First-principles data

Crystal, Case, Functional, Remark, Result
gaseous ZrOI2⁻, "doublet, anion of: diiodooxozirconium", ωB97X-D3(BJ), -, harmonic wavenumber (mode 1 of 6 in ascending order) 47 cm-1; harmonic wavenumber (mode 2 of 6 in ascending order) 48 cm-1; harmonic wavenumber (mode 3 of 6 in ascending order) 144 cm-1; harmonic wavenumber (mode 4 of 6 in ascending order) 157 cm-1; harmonic wavenumber (mode 5 of 6 in ascending order) 260 cm-1; harmonic wavenumber (mode 6 of 6 in ascending order) 933 cm-1
Ta(NH₂)Cl₅* decomposition to TaCl₅* and NH₂* over the N-terminated (101̄1) facet of epsilon-TaN, -, r²SCAN+rVV10//rev-vdW-DF2, the same calculation in rev-vdW-DF2 missed its lab check; further bonds break past the saddle, activation barrier from the adsorbed reactant 0.48 eV
amorphous indium gallium zinc oxide with an atomic ratio of In:Ga:Zn = 1:3:6, "Zn atom (bonded to 3 O and 1 H; to 4 O without the defect; 1.88 Å from the defect) at an O vacancy holding one H (charge -1; as H on metal; the missing O was bonded to 1 Ga and 3 Zn; nearest metals Ga at 1.8 Å, Zn at 1.9 Å, Zn at 2.2 Å, Zn at 2.6 Å and Zn at 3.3 Å)", r2SCAN, "not checked against measurements; a learned potential made the glass; metals trap two of the electrons, and in HSE06 such forms are almost never as stable as charge +1; without the cell's charged background, about 0.2 eV higher per unit of positive charge; with the core hole its sign may differ", initial-state Zn 1s binding-energy shift (relative to its element's mean in the defect-free film) 1.00 eV; initial-state Zn 1s binding-energy shift (relative to the same atom without the defect) 0.75 eV
(0001) face of ruthenium with 25% of its hcp hollows filled by oxygen in a 2×2 superstructure, "I atom (bonded to Si) of intact adsorbed SiH2I2, surface coverage 0.99 nm⁻²", r²SCAN+rVV10, "at best metastable, as a reacted form is lower", bond length I-Si 2.56 Å; height above the adsorbate-free surface's top heavy atom 4.4 Å
Ca-doped antipolar orthorhombic Pbca Hf₀.₅Zr₀.₅O₂ with 3.12% Ca on the cation sites and 1.56% charge-compensating O vacancies on the O sites, "polar-phase (111) in-plane lattice, ε_∥ = +2%, this phase in its lowest-energy epitaxial orientation, single quasirandom Zr₁₆Hf₁₅CaO₆₃ supercell", r²SCAN+rVV10, not checked against measurements, energy relative to the polar Pca21 film -3.6 meV per formula unit
gaseous SnCl2(OEt), name: dichloro(ethoxo)tin, PBE0-D3(BJ)//ωB97X-D3(BJ), not checked against measurements; the ion is at best metastable, adiabatic ionization energy 8.21 eV
carbon replacing one host atom in the outermost plane of the molybdenum (111) surface, carbon relaxes away from the ideal site, RPBE on rescaled rev-vdW-DF2 geometries, the same calculation in rev-vdW-DF2 missed its lab check on pure metals, "substitution energy (C taken from gaseous CH4 minus 2 H2, Mo returned to solid Mo) 1.91 eV; segregation energy (from the like site 5.2 Å deep, negative if this site is favored) -2.21 eV"
AuCl₃²⁻ (aq), "trigonal planar, singlet", ωB97M-V/SMD//B3LYP-D4 with no outer waters, -, intrinsic atomic orbital charge on Au 0.45 e; mean intrinsic atomic orbital charge per Cl ligand -0.82 e